DFT results

DFT (PBE) predicts that cubic barium lead tin oxide Ba₂PbSnO₆ in Fm3̄m, cubic has an average volume per atom of 16 Å³/atom. HSEsol predicts that tetragonal Bi₂O₂Se (bismuth oxyselenide) in I4/mmm, tetragonal has a calculated bandgap energy of 1.1 eV. DFT (PBE) predicts that monoclinic cobalt nickel boride CoNi₃B₂ in C2, monoclinic has an E_form of -0.3 eV atom⁻¹. RPBE predicts that cubic scandium lead carbide Sc₃PbC in Pm3̄m, cubic has a ν (Hill average) of 0.180, a polycrystalline P-wave velocity of 5.564 km s⁻¹, a transverse sound velocity v_t of the polycrystalline aggregate of 3.476 km s⁻¹ and an elastic-constant Debye temperature T_D of 422.9 K. r²SCAN+rVV10 predicts that orthorhombic In₃GaTe₃Se in Immm, orthorhombic (remark: doubtful: it includes the strain energy of another functional's geometry) has an E_form of -0.4 eV atom⁻¹. PET-OMat-S+D3(BJ) (machine-learned potential) predicts that orthorhombic scandium aluminum indium nitride Sc₂AlInN₄ in Pmm2, orthorhombic has an E_form of -1.3 eV atom⁻¹. DFT-LDA gives cubic indium aluminum oxide InAlO₃ in Pm3̄m, cubic (remark: doubtful: it includes the strain energy of another functional's geometry) an E_form of -2.1 eV atom⁻¹. DFT (PBEsol) predicts that tetragonal cesium zinc chloride Cs₃ZnCl₅ in I4/mcm, tetragonal (remark: doubtful) has a directionally averaged hole effective mass (harmonic mean) of 2.148 mₑ. SevenNet-0 (machine-learned potential) gives monoclinic Ga₅AlNSb₅ in Cm, monoclinic an average volume per atom of 27 Å³/atom. DFT (PBE) predicts that Mg4HfSnO8 in P2/m has a directionally averaged hole effective mass (harmonic mean) of 2.113 mₑ. DFT (PBE) predicts that tetragonal lanthanum ruthenium indium oxide La₂RuInO₆ in I4/m, tetragonal has a magnetic moment of 0.1 Bohr magnetons per atom. optB88-vdW predicts that an isolated sheet of InS (indium monosulfide) has an electron affinity (EA) of 4.9 eV.